Simulation summary

We ran DD-RSH-CAM on P on Al's site in ScAl7N8 (Cm) (an ordered alloy, on the 2a site with 4 N neighbours at a mean 1.91 Å) and found that its (0/+2) defect level above the top of the valence band is 4.28 eV and its (0/+2) defect level below the bottom of the conduction band is 1.73 eV.
We ran HSE06 on B on Si's site next to B on Si's site in 4H-SiC (P63mc) (in its lowest form at each charge) (remark: not checked against measurements) and found that its (-1/0) defect level above the top of the valence band is 0.99 eV, its ∂(ε(0/-1) − E_VBM)/∂P is -3 meV/GPa and its d(E_C − E_T)/dp, 0/-1 level is 5 meV/GPa.
When S on Ti's site in free-standing monolayer TiS3 is calculated with dielectric-dependent range-separated hybrid r2SCAN (remark: such values missed their lab check), the (0/+1) defect level above the top of the valence band is 0.16 eV, the (0/+1) defect level below the bottom of the conduction band is 1.35 eV, the absolute (+1/0) transition level (vacuum level = 0) is -5.87 eV, the (-1/0) defect level above the top of the valence band is 1.53 eV, the (-1/0) defect level below the bottom of the conduction band is -0.03 eV and the absolute (0/-1) transition level (vacuum level = 0) is -4.49 eV.
We ran rev-vdW-DF2 on Ge on Sn's site in free-standing monolayer SnS (puckered) (remark: an unsure charge correction; such values missed their lab check) and found that its (0/+2) defect level above the top of the valence band is -0.33 eV, its (0/+2) defect level below the bottom of the conduction band is 1.84 eV and its absolute (+2/0) transition level (vacuum level = 0) is -5.12 eV.
We ran dielectric-dependent range-separated hybrid r2SCAN on As on S's site in free-standing monolayer 1T-ZrS2 (remark: such values missed their lab check) and found that its (+1/+2) defect level above the top of the valence band is 1.05 eV, its (+1/+2) defect level below the bottom of the conduction band is 1.80 eV, its absolute (+2/+1) transition level (vacuum level = 0) is -6.45 eV, its (-1/+1) defect level above the top of the valence band is 1.29 eV, its (-1/+1) defect level below the bottom of the conduction band is 1.57 eV and its absolute (+1/-1) transition level (vacuum level = 0) is -6.22 eV.
We ran HSE06 on the N_O defect in a-In-Ga-O (In/Ga = 3/1) (first shell of the O site before the defect is introduced: Ga at 1.91 Å, In at 2.20, 2.21 and 2.33 Å) (remark: a learned potential made the glass; not checked against measurements, and a related check on crystals missed; one site in one model) and found that its (-1/+1) defect level above the top of the valence band is 1.65 eV.
When nitrogen on the oxygen site in polar orthorhombic ZrO2 (Wyckoff 4a site, coordinated by 3 Zr and 1 O, mean neighbour distance 2.23 Å) is calculated with HSE06 (remark: a charge may not be stable; the host's gap may be too narrow; not checked against measurements), the (-1/0) defect level above the top of the valence band is 2.17 eV and the (-1/0) defect level below the bottom of the conduction band is 3.36 eV.
We ran DD-RSH-CAM on a tantalum interstitial in rhombohedral MoS2 (remark: a lower state may be missing; spin-orbit coupling matters here, and is left out; a less sure level; less sure for a partly filled d or f shell; a charge may not be stable; this method missed its lab check) and found that its (+2/+3) defect level above the top of the valence band is 0.44 eV, its (+2/+3) defect level below the bottom of the conduction band is 0.94 eV, its (+1/+2) defect level above the top of the valence band is 0.67 eV and its (+1/+2) defect level below the bottom of the conduction band is 0.71 eV.
We ran r2SCAN+rVV10 on free-standing 2H-MoTe2 monolayer with Ir at the Mo site (remark: such values missed their lab check) and found that its (-1/0) defect level above the top of the valence band is 1.07 eV, its (-1/0) defect level below the bottom of the conduction band is 0.10 eV and its absolute (0/-1) transition level (vacuum level = 0) is -4.00 eV.
When a substitutional gallium atom in cubic diamond (C) (μ_tot(q = +1) = 2 μB, μ_tot(q = 0) = 1 μB) is calculated with r²SCAN (remark: one charge would lose its carrier to a band; this method missed its lab check), the (0/+1) defect level above the top of the valence band is -0.08 eV and the (0/+1) defect level below the bottom of the conduction band is 4.44 eV.
When Al on La's site next to interstitial O in hexagonal La2O3 (P-3m1) (in its lowest form at each charge) is calculated with HSE06 (remark: the pair may not be bound; not checked against measurements), the (-2/0) defect level above the top of the valence band is 2.00 eV, the ∂(ε(0/-2) − E_VBM)/∂P is 28 meV/GPa and the d(E_C − E_T)/dp, 0/-2 level is -23 meV/GPa.
When interstitial Al in zinc-blende InSb (F-43m) is calculated with DD-RSH-CAM + a hydrogenic model with r2SCAN's band mass (remark: an unsure finite-size correction; a lower state may be missing; spin-orbit coupling matters here, and is left out; this method missed its lab check), the (0/+1) defect level above the top of the valence band is 0.44 eV and the (0/+1) defect level below the bottom of the conduction band is 0.00 eV.
When La on Ga's site in wurtzite GaN (P63mc) is calculated with r2SCAN with HSE06 band edges (remark: less sure for a partly filled d or f shell; the host's gap may be too narrow), the (0/+1) defect level above the top of the valence band is 0.34 eV and the (0/+1) defect level below the bottom of the conduction band is 2.87 eV.
We ran r2SCAN with HSE06 band edges on H on O's site in ceria (CeO2) (Fm-3m) (remark: r2SCAN misplaces the host's 4f levels; a charge may not be stable; the host's gap may be too narrow; this method missed its lab check) and found that its (+1/+3) defect level above the top of the valence band is 2.37 eV and its (+1/+3) defect level below the bottom of the conduction band is 1.26 eV.
When platinum on the copper site in cuprite Cu2O is calculated with G₀W₀@r2SCAN + r2SCAN relaxation energies (remark: spin-orbit coupling matters here, and is left out; less sure for a partly filled d or f shell; not converged with the cell's size; not checked against measurements), the (-1/0) defect level above the top of the valence band is 1.02 eV.
When arsenic on the dysprosium site in Dy2O3 (Ia-3) (site 8a, first coordination shell 6 × O, average site–O distance 2.28 Å) is calculated with DD-RSH-CAM (remark: the host's gap may be too wide; 4f levels left out), the (0/+2) defect level above the top of the valence band is 3.75 eV, the (0/+2) defect level below the bottom of the conduction band is 2.99 eV, the (-2/0) defect level above the top of the valence band is 5.56 eV and the (-2/0) defect level below the bottom of the conduction band is 1.18 eV.